According to r2SCAN, intermetallic Y$_{3}$In (I4/mmm, #139) has a spectral extent of optical hyperbolicity of 0.00 eV and a mean interband ε″ (800–2500 nm) of 40. At the r2SCAN level, intermetallic HfZr$_{2}$Rh (Cmcm, #63) shows a spectral extent of optical hyperbolicity of 0.00 eV and a mean interband ε″ (800–2500 nm) of 50. According to r2SCAN, IrPt3B2 (C2/m) has a spectral extent of optical hyperbolicity of 0.00 eV and a mean interband ε″ (800–2500 nm) of 37. According to r2SCAN, SrMg2Au (Cmcm) has a spectral extent of optical hyperbolicity of 0.00 eV and a mean interband ε″ (800–2500 nm) of 33. According to r2SCAN, intermetallic Sc$_{3}$GaAl$_{2}$ (P4/mmm, #123) has a spectral extent of optical hyperbolicity of 0.00 eV and a mean interband ε″ (800–2500 nm) of 23. At the r2SCAN level, intermetallic La$_{6}$In$_{5}$Al (Immm, #71) shows a spectral extent of optical hyperbolicity of 0.00 eV and a mean interband ε″ (800–2500 nm) of 39. At the r2SCAN level, TaVB2 (Amm2) shows a spectral extent of optical hyperbolicity of 0.00 eV and a mean interband ε″ (800–2500 nm) of 42. According to r2SCAN, AgAu4Zn5 (P4/mmm) has a spectral extent of optical hyperbolicity of 0.00 eV and a mean interband ε″ (800–2500 nm) of 14.